DFT results

formula & symmetry & case & functional & remark & result \\
\hline
reaction Ni(iPr-dad)2(g) + 6 Al(CH3)2Cl(g) → NiAl3(s) + 3 Al(CH3)Cl2(g) + 6 CH3CCH(g) + 3/2 C2H2(g) + 4 HCN(g) + 14 H2(g) & - & iPr-dad: 1,4-diisopropyl-1,4-diazabutadiene & ωB97M-V with measured sublimation enthalpies and rev-vdW-DF2's formation energy of the solid & this method missed its lab check & change in enthalpy on reaction, ΔH, at 298 K 22.41 eV \\
zinc-blende CSi & - & Mg interstitial (Mg$_\text{i}$) & r2SCAN with HSE06 band edges + a hydrogenic model with r2SCAN's band mass & a lower state may be missing & (1+/2+) thermodynamic transition level above the valence band edge 2.06 eV; (1+/2+) thermodynamic transition level below the conduction band edge 0.17 eV; (0/1+) thermodynamic transition level above the valence band edge 2.19 eV; donor ionization energy (0/1+) 0.04 eV \\
an O vacancy with added N near the interface of amorphous HfO2 on amorphous InGaZn4O7 & - & 0.6 Å into the amorphous InGaZn4O7 from interface 1 & HISS & one site in one model; a nearby site is lower; a lower state of another sort isn't counted; includes a wider rearrangement of the stack; a lower structure may be missing; not checked against measurements & E$_{bind}$ of N (isolated-atom reference, positive = stable against loss of the atom), E$_F$ at the amorphous InGaZn$_4$O$_7$ CBM 5.51 eV \\
gas-phase reaction TaF5 + H2O → TaF4(OH) + HF & - & - & transition-state theory on PBE0-D3(BJ) & not checked against measurements; the saddle lies below the separated products; the barrier from the reactants' complex may be much higher & log10 of the pseudo-first-order rate coefficient (s⁻¹) at 200 °C under 100 Pa of the co-reactant 2.3; log10 of the pseudo-first-order rate coefficient (s⁻¹) at 300 °C under 100 Pa of the co-reactant 2.4; log10 of the pseudo-first-order rate coefficient (s⁻¹) at 400 °C under 100 Pa of the co-reactant 2.5 \\
adsorbate-free TiN(100) paired with non-crystalline SiO$_2$ bearing 4.1 OH per square nanometre & - & initial uptake of tricarbonyl(trimethylenemethane)ruthenium after the inhibitor 3-hexyne (100 Pa; a layer with a one-molecule gap in each cell wherever it stays), P$_{prec}$ = 10 Pa & transition-state theory on rev-vdW-DF2//r2SCAN+rVV10 (no better than guessing on published processes) & this method missed its lab check on sticking probabilities; first steps on ideal surfaces, not a film's selectivity; one patch of a glass that a learned potential made; the limits are for a further step that takes 1 s or no time; the reference surface relaxed to a lower form; the slab has a lower form; this approach missed its lab check on selectivity & lower bound of log10 of the TiN(100)-to-SiO$_2$ uptake-rate ratio at 150 °C 2.6; lower bound of log10 of the TiN(100)-to-SiO$_2$ uptake-rate ratio at 250 °C -0.4; log10(r_TiN(100)/r_SiO$_2$) upper bound (150 °C) 7.3; log10(r_TiN(100)/r_SiO$_2$) upper bound (250 °C) 7.9 \\
wurtzite AlN & P63mc & Bi on Al's site & DD-RSH-CAM & spin-orbit coupling matters here, and is left out; a charge may not be stable & (4−/3−) thermodynamic transition level above the valence band edge 6.35 eV; (4−/3−) thermodynamic transition level below the conduction band edge 0.04 eV \\
dimerized Si(100) (2×1) with a monolayer of Cl, one on each dimer atom & - & Ru atom (bonded to 4 O) of intact adsorbed RuO4, 0.85 nm⁻² coverage & PBEsol ΔSCF on r2SCAN+rVV10 geometries & its lab check passed, but had no case like this; its calibration, in a metal, may not carry over; at best metastable, as a reacted form is lower; a bond of the surface opens; less sure, as electrons probably drifted into a level that the hole pulls down; functionals disagree widely; less sure for a transition metal in a compound & Ru 3d5/2 XPS binding energy referred to the vacuum level of the surface before adsorption and calibrated to a single measured peak 289.65 eV \\
gas-phase reaction BiEt2 → BiEt + Et & - & - & ωB97M(2)//PBE0-D3(BJ) & not checked against measurements & bond dissociation enthalpy at 298 K 159.6 kJ/mol \\
Sr-Si co-doped wurtzite GaN with 4.17% Sr and 4.17% Si on the cation sites & - & stress-free, Ga$_{44}$Sr$_2$Si$_2$N$_{48}$ SQS supercell, one configuration, monodomain & HSE06 & not checked against measurements & piezoelectric modulus e$_{33}$ 0.75 C/m2; piezoelectric modulus e$_{31}$ -0.38 C/m2; piezoelectric modulus e$_{15}$ -0.32 C/m2; clamped-film piezoelectric coefficient e$_{31}$,f -0.58 C/m2 \\
rutile TiO$_2$–ZrO$_2$ with (001) superlattice ordering & - & 1 and 3 cation planes in turn, stress-free, space group Cmmm, the ideal rutile cell's axes a ≤ b, single domain at 0 K and fixed strain & r2SCAN+rVV10 with PBEsol's Born charges and ε∞ & this method missed its lab check; undoped rutile TiO2 comes out much too soft & minimum eigenvalue of the total (electronic + ionic) dielectric tensor 59.9; intermediate principal component of the diagonalized static dielectric tensor 62.5; static dielectric constant ε$_s$ (largest principal component) 78.6 \\
wurtzite CdS & P63mc & interstitial C & r2SCAN+rVV10 with HSE06 band edges & a lower state may be missing; a charge may not be stable; an unsure finite-size correction & (3+/4+) thermodynamic transition level above the valence band edge 0.16 eV; (3+/4+) thermodynamic transition level below the conduction band edge 2.07 eV \\
Sn–N bond scission by HF(aq) in the Sn(OH)$_3$-NHSn(OH)$_3$ cluster model of an oxidized Sn nitride surface & - & pathway with the entering group first bound to the metal, at 1 M etchant with 3 more explicit waters & LC-ωPBE-D3(BJ)/SMD//B3LYP-D4 & this method missed its lab check; the metal has fewer neighbors than in many solids, so may react far more easily than its film; the metal may hold too few waters; ωB97M-V's barriers on metals are below measured ones; forms with a further bridge, which can be much lower, were left out & effective activation Gibbs energy at 25 °C (maximum rise above the lowest preceding minimum, reactants included) 57.4 kJ/mol; decadic logarithm of the Eyring–Polanyi rate per bond in s⁻¹ at 25 °C with etchant at 1 mol dm⁻³ 2.7 \\
zinc-blende Ge$_{0.5}$Si$_{0.5}$ & - & N at the Ge position (N$_\text{Ge}$) & HSE06 & - & nearest-neighbour N–Si distance, charge state 0 1.85 Å; N displacement from the ideal lattice site, charge state 0 0.53 Å; nearest-neighbour N–Si distance, charge state -1 1.81 Å; N displacement from the ideal lattice site, charge state -1 0.71 Å \\
H-passivated Ge(110) & - & reaction SiH2Cl2(g) + H* → SiHCl2* + H2(g) (exchange with a surface group; the two bonds swap partners) at a surface Ge atom, 1.36 nm² simulation cell & HSE06-D3(BJ)//r2SCAN+rVV10 & not checked against measurements & reactant adsorption energy (negative if bound) -0.33 eV; reaction energy from separated reactants to separated products -0.50 eV; reaction energy ΔE, separated reactants → adsorbed products (before desorption) -0.56 eV; ΔE$_{des}$ of the gaseous product 0.06 eV \\
CoCp2 adsorbed on bare NiSi(010), in the setting Pnma, whose b is the shortest axis & - & non-dissociative adsorption, θ = 0.89 nm⁻² & vdW-DF2 & not checked against measurements; partly dissociated, with a bond stretched by over 18%; the thin slab distorts; the surface is metastable, as it has a lower form & adsorbate binding energy E$_b$ (more negative = stronger binding) -0.75 eV \\
Si$_3$Ge:Bi (P-4m2, 4.17% of Si sites, [Bi] = 1.5×10²¹ cm⁻³) & - & ordered alloy, periodic array of neutral dopants, site beside 2 Si and 2 Ge, at the undoped r2SCAN lattice, site symmetry mm2, no spin-orbit coupling & r2SCAN & the same calculation in HSE06 missed its lab check; another form is close in energy, and other methods may prefer it; the sampled k-points may miss some valleys & Fermi level relative to the valence band maximum 0.996 eV; optical m* for n-type carriers 0.473 m_e; plasma energy E$_p$ without background dielectric screening 2.10 eV \\
a-InGaZnO$_4$ cooled at a rate of 3 × 10¹² K/s & - & O atom (neighbours Zn at 1.87 Å (which has 3 O), Ga at 1.94 Å (5 O), In at 2.16 Å (6 O), In at 2.56 Å (5 O); 2.57 Å from the defect) at an O vacancy (charge +1; the missing O was bonded to 2 In and 1 Zn; nearest metals Zn at 1.9 Å, In at 2.0 Å, In at 2.0 Å, Ga at 3.3 Å and Zn at 3.6 Å) & LAK on r2SCAN geometries & a learned potential made the glass; this form is never the stable one in HSE06 & s-orbital spin population in the atom's PAW sphere 0.006 electrons; spin-up minus spin-down p occupancy of the atom's PAW sphere 0.047 electrons \\
gas-phase dissociative ionization e⁻ + BBr3(NCMe) → BBr3⁺ + MeCN + 2 e⁻ & - & NCMe: acetonitrile & r2SCAN-D4//ωB97X-D3(BJ) & not checked against measurements & thermochemical threshold at 0 K 10.63 eV \\
the reaction SiCl3I* → SiCl3* + I* on Si-terminated tetragonal WSi2(112) & - & - & optB88-vdW//rev-vdW-DF2 & not checked against measurements & surface reaction energy ΔE, each adsorbate in its own cell -1.65 eV \\
charge-compensated Al-doped tetragonal HfO$_2$ (P42/nmc) with Al on 12.5% of cation sites and vacancies on 3.12% of O sites & - & on a (111) polar-phase template at -2% epitaxial strain, in its own energetically favored orientation, one Hf$_{28}$Al$_4$O$_{62}$ quasirandom configuration & r2SCAN+rVV10 & the tetragonal cell is distorted, and is tetragonal only on average & effective coordination number (ECN) of Al 4.4; average bond length l$_{av}$ of Al 1.813 Å; effective coordination number (ECN) of Hf 6.6; average bond length l$_{av}$ of Hf 2.120 Å; effective coordination number (ECN) of O 3.1; average bond length l$_{av}$ of O 2.071 Å \\
Cu$_2$O(100) with 5.6 bridging OH/nm² (model of native copper oxide) & - & reaction Mo(NMe2)4 → Mo(NMe2)3* + NMe2* (with further changes of bonds; Mo(NMe2)4 = tetrakis(dimethylamido)molybdenum), 1.43 nm² periodic slab model & HSE06-D3(BJ)//r2SCAN+rVV10 & r2SCAN+rVV10 missed its lab check on barriers; a lower path may exist; its electronic state is in doubt & energy barrier with respect to the adsorbed state 0.85 eV; E$_{TS}$ relative to the separated reactants -0.40 eV \\
wurtzite GaN with La on 8.33% of the cation sites & - & (0001) film at 0% biaxial strain, one quasi-random Ga44La4N48 cell, single domain & r2SCAN & the same calculation in r2SCAN+rVV10 missed its lab check & effective piezoelectric coefficient d$_{33}$,f of a clamped film along the film normal 2.57 pm/V \\
CH$_3$C(C)OH/Ir(111) & - & - & optB88-vdW//rev-vdW-DF2 & the same calculation in rev-vdW-DF2 missed its lab check & formation energy (gas-phase references: CH$_4$, H$_2$O, H$_2$) 2.17 eV \\
gaseous RhS & - & name: rhodium monosulfide & B2GP-PLYP-D3(BJ)//ωB97X-D3(BJ) & the doublet is spin-contaminated, so the true gap may differ much & E$_{el}$(doublet) − E$_{el}$(quartet) 0.27 eV \\
the gas-phase ion-pair formation e⁻ + SiClBrI2 → SiClI2⁺ + Br⁻ + e⁻ & - & - & r2SCAN-D4//ωB97X-D3(BJ) & not checked against measurements & thermochemical threshold at 0 K 7.73 eV \\
gas-phase reaction AuMe3(CNMe) → AuMe3 + CNMe & - & CNMe: methyl isocyanide & CCSD(T)//PBE0-D3(BJ) & - & bond dissociation enthalpy at 298 K 133.3 kJ/mol \\
the reaction CCCHCCF2* → CCCHCCF* + F* on Al-terminated θ-CuAl2(001) & - & - & optB88-vdW//rev-vdW-DF2 & not checked against measurements & surface reaction energy ΔE, each adsorbate in its own cell -2.08 eV \\
the gas-phase dissociative ionization e⁻ + AuMe2(PMe3) → AuMe(PMe3) + CH3⁺ + 2 e⁻ & - & - & ωB97M-V//ωB97X-D3(BJ) & not checked against measurements & thermochemical threshold at 0 K 9.94 eV \\
methylated amorphous SiO2 (a model of SiOCH), with 2.8 Si-CH3 and 1.4 OH per nm², carrying the product of O-H* + Mo(NtBu)2(NMe2)2 → O-Mo(NtBu)2(NMe2)* + HNMe2 & - & reaction Mo(NtBu)2(NMe2)* + H2 → MoH(NtBu)2* + HNMe2, 1.45 nm² surface unit cell, gas-phase pressure of 10 Pa & transition-state theory on ωB97M-V//r2SCAN+rVV10 & not checked against measurements; one patch of a glass that a learned potential made; the reference surface relaxed to a lower form; the slab may have a lower form & activation energy for reaction out of the adsorbed state from the Arrhenius equation at 250 °C 1.39 eV; log10 of the rate constant from the adsorbed state in s⁻¹ at 250 °C -2.8; log10 of the rate constant of the reverse reaction in s⁻¹ at 250 °C -3.2; E$_A$ (Arrhenius) for volatile product desorption at 250 °C 0.99 eV; log10 of the rate coefficient for desorption of the gaseous product in s⁻¹ at 250 °C 8.0; log10 of the reactive uptake coefficient at 250 °C -15.9 \\
beta-N$_4$Si$_3$ & P6$_3$/m, no. 176 & C–vacancy complex (C$_\text{Si}$–V$_\text{N}$), most stable geometry for each charge state & r2SCAN & not checked against measurements & relaxation volume in charge state +1 with the Fermi level at the valence band maximum -10.1 Å3; V$_{rel}$ (q = +1, E$_F$ = CBM) -7.7 Å3; dE_f/dε_∥ ((001) biaxial strain, tension positive, charge state +1, E$_F$ = E$_{VBM}$) 147 meV/%; rate of change of the formation energy with uniaxial-stress tensile strain along [100], q = +1, Fermi energy at the valence band edge, lowest value over orientations -46 meV/%; upper limit over orientations of the formation energy vs. tensile strain slope, uniaxial stress along [100], charge +1, Fermi energy at the valence band edge 181 meV/% \\
amorphous In-Ga-Zn oxide (In:Ga:Zn = 1:3:6) & - & Zn atom (neighbours O at 1.88, 1.89, 1.92 and 2.11 Å; nearest metal Ga at 2.95 Å; 2.75 Å from the defect) at an O vacancy (charge +2; the missing O was bonded to 1 Ga and 3 Zn; nearest metals Zn at 2.0 Å, Zn at 2.5 Å, Zn at 2.7 Å, Ga at 2.8 Å and Ga at 3.1 Å) & HSE06 on r2SCAN geometries & such values missed their lab check; a learned potential made the glass; includes a lasting rearrangement of the glass & ⁶⁷Zn quadrupolar coupling constant C_Q 25.2 MHz; quadrupolar asymmetry parameter η$_Q$ 0.62 \\
GaN & - & Ge–vacancy complex (Ge$_\text{Ga}$–V$_\text{Ga}$), defect charge of -2 & r2SCAN & such values missed their lab check & N 1s binding energy shift relative to defect-free bulk in the initial-state approximation (single atom 1.2 Å from the defect centre) -1.52 eV; N 1s binding energy shift relative to defect-free bulk in the initial-state approximation (single atom 2.1 Å from the defect centre) -0.24 eV; N 1s binding energy shift relative to defect-free bulk in the initial-state approximation (single atom 2.6 Å from the defect centre) -2.20 eV; N 1s binding energy shift relative to defect-free bulk in the initial-state approximation (single atom 2.7 Å from the defect centre) -2.21 eV; initial-state N 1s core-level shift (CLS) in binding energy vs. pristine bulk, mean over 2 atoms 3.1 Å from the defect centre -0.10 eV; N 1s binding energy shift relative to defect-free bulk in the initial-state approximation (single atom 3.5 Å from the defect centre) -2.21 eV \\